First-principles data

We ran r2SCAN+rVV10 on adsorbed Ti atom (Ti_ad) on free-standing monolayer 1T-PtS2 and found that its thermodynamically stable charge state with the Fermi level at mid-gap is 0.00 e.
We ran rev-vdW-DF2 on Cl on Se's site in free-standing monolayer GaSe and found that its thermodynamically stable charge state with the Fermi level at mid-gap is 1 e.